Computed values

When hexagonal Sn₆V₆Ti (P6/mmm) is calculated with r2SCAN, the E_hull is 12 meV/atom, the N(EF) is 0.39 per eV per atom, the bare Sommerfeld coefficient is 12.0 mJ/(mol K²), the D_calc is 7.49 g cm⁻³ and the formation energy per atom including spin-orbit coupling is -0.164 eV atom⁻¹.

We ran r2SCAN on rhombohedral SnRh₃Ba₂ (R-3m) and found that its E_hull is 14 meV/atom.

When Ti3Mn4Ga (P4/mmm) is calculated with r2SCAN, the E_hull is 59 meV/atom.

When orthorhombic CuIr₂Sr₂Si₃ (Amm2) is calculated with r2SCAN, the E_hull is 38 meV/atom.

We ran r²SCAN+U+rVV10 on CsCoPuCl6 (P21) and found that its E_hull is 68 meV/atom, its D_calc is 3.98 g cm⁻³ and its formation energy per atom including spin-orbit coupling is -1.896 eV atom⁻¹.

We ran r2SCAN on orthorhombic Ga₂Sr₅N₄ (Cmce) and found that its E_hull is 26 meV/atom, its cohesive energy Ec is 3.81 eV atom⁻¹, its N(EF) is 0.10 per eV per atom, its bare Sommerfeld coefficient is 2.6 mJ/(mol K²) and its D_calc is 4.53 g cm⁻³.

When monoclinic VHoO₃ (P2₁/c) is calculated with r²SCAN+U (remark: 4f levels left out), the E_hull is 0.0 meV/atom, the D_calc is 7.90 g cm⁻³ and the total moment (4f moments not included) is 0.00 μB per formula unit.

We ran r²SCAN+rVV10 on monoclinic Ti₂NpK₃Te₆ (C2/m) and found that its E_hull is 24 meV/atom.

When tetragonal AlZnCuV (P4mm) is calculated with r2SCAN, the E_hull is 34 meV/atom.

We ran r2SCAN on tetragonal SnGaIn₁₄ (P4/mmm) and found that its E_hull is 50 meV/atom.

When orthorhombic Al₃V₂Ti (Cmmm) is calculated with r2SCAN, the E_hull is 20 meV/atom.

When tetragonal PuSb (P4/mmm) is calculated with r²SCAN+rVV10, the E_hull is 39 meV/atom, the cohesive energy Ec is 4.17 eV atom⁻¹, the N(EF) is 1.06 per eV per atom, the bare Sommerfeld coefficient is 4.98 mJ/(mol K²), the D_calc is 11.33 g cm⁻³ and the formation energy per atom including spin-orbit coupling is -0.868 eV atom⁻¹. In experiments on PuSb (Fm-3m), the formation enthalpy is -150 kJ/mol (298 K). In experiments on PuSb (fcc, Fm-3m), the density is 9.86 g/cm³.

When monoclinic Rh₆Cr₅Mo (P2/m) is calculated with r2SCAN, the E_hull is 27 meV/atom.

When monoclinic NpPdCsTe₃ (P2₁/m) is calculated with r²SCAN+rVV10, the E_hull is 80 meV/atom.

We ran r2SCAN on orthorhombic Ir₃Nb₂Ti (Cmmm) and found that its E_hull is 41 meV/atom.

When Sr2Ir4GaSi3 (P-4m2) is calculated with r2SCAN, the E_hull is 53 meV/atom.

We ran r²SCAN+rVV10 on Na3Pb2NpSe6 (C2/m) and found that its E_hull is 15 meV/atom.

When monoclinic ordered Na₁.₅Li₀.₅USe₃ (C2/m) is calculated with r²SCAN+rVV10, the E_hull is 3 meV/atom.

We ran r2SCAN on orthorhombic InCo₂Sm (Pmma) and found that its E_hull is 43 meV/atom.

We ran r2SCAN on cubic ordered In₀.₈₇₅Ga₀.₁₂₅ (Fm-3m) and found that its E_hull is 50 meV/atom.

When monoclinic Sn₂GaIn₆ (C2/m) is calculated with r2SCAN, the E_hull is 87 meV/atom.

When tetragonal FeRaAsO (P4/nmm) is calculated with r2SCAN, the E_hull is 283 meV/atom, the cohesive energy Ec is 4.10 eV atom⁻¹, the N(EF) is 0.68 per eV per atom, the bare Sommerfeld coefficient is 6.40 mJ/(mol K²), the D_calc is 6.50 g cm⁻³ and the formation energy per atom including spin-orbit coupling is -1.147 eV atom⁻¹.

When triclinic V₆O₅F₁₉ (P1) is calculated with r²SCAN+U+rVV10, the E_hull is 15 meV/atom.

We ran r2SCAN on Ta2Mn3Fe (P63/mmc) and found that its E_hull is 24 meV/atom.